{"compound": "scandium silver indium oxide ScAg2InO4", "space_group": "P-3m1, #164", "method": "DSH", "theoretical bandgap energy [eV]": 2.91}
{"compound": "ruthenium aluminum silicide Ru2AlSi", "space_group": "Fm-3m, #225", "method": "TM", "V/N [Å³ per atom]": 12.6}
{"compound": "Hg2CdSeTe2", "space_group": "Cm", "method": "Stillinger-Weber (force field)", "isotropic shear modulus μ (Hill approximation) [GPa]": 17.67, "E_VRH [GPa]": 46.91, "polycrystalline Poisson's ratio ν (Hill average)": 0.327, "speed of sound (longitudinal, polycrystalline) [km s⁻¹]": 3.053, "isotropic aggregate V_S [km s⁻¹]": 1.547, "Debye temperature from elastic constants [K]": 163.0}
{"compound": "LiCa2O2Br", "space_group": "R-3m, #166", "method": "r2SCAN meta-GGA", "electron effective mass m* [m0]": 0.54}
{"compound": "intermetallic Y4CuAg3Sn2", "space_group": "Cm, #8", "method": "r2SCAN meta-GGA", "average distance d_avg from Cu to the 9 nearest atoms [Å]": 2.942, "average distance d_avg from Ag to the 9 nearest atoms [Å]": 2.972}
{"compound": "Li4CdN2", "space_group": "R-3m", "method": "AM05", "V/N [Å³ per atom]": 11.1}
{"compound": "intermetallic Rh5Zn", "space_group": "P4/mmm, #123", "system": "+0.8% (001) biaxial strain", "method": "DFT-LDA", "DOS within ~0.2 eV of E_F [states/eV per atom]": 1.219, "elastic strain energy [meV atom⁻¹]": 1.744, "mean biaxial stress (tension positive) [GPa]": 2.930}
{"compound": "hafnium indium nitride Hf2InN2", "space_group": "P2/m, #10", "method": "DFT-LDA", "theoretical bandgap energy [eV]": 0.00}
{"compound": "Rb2PI5", "space_group": "I4mm", "method": "DFT (PBEsol)", "V/N [Å³ per atom]": 42.8}
{"compound": "Cu2BeSiS4", "space_group": "I-42m, #121", "system": "+3% (100) biaxial strain", "method": "DFT (PBEsol)", "remark": "without LO-TO splitting", "ω_max(Γ) [1/cm]": 560}
{"compound": "magnesium copper phosphide MgCu4P2", "space_group": "P42/mnm, #136", "method": "HSE03", "DOS within ~0.4 eV of E_F [states/eV per atom]": 0.096}
{"compound": "barium selenide BaSe2", "space_group": "I4/mcm, #140", "method": "r2SCAN meta-GGA", "theoretical bandgap energy [eV]": 1.16}